Computed values

Within DFT-PBEsol, orthorhombic LaLuIr4B4N2 (Cmmm) (remark: doubtful: the cell and its end members may not have kept one structure) is found to have a ΔH_mix relative to LaIr2B2N (I4/mmm) and LuIr2B2N (I4/mmm) of 5.388 meV atom⁻¹.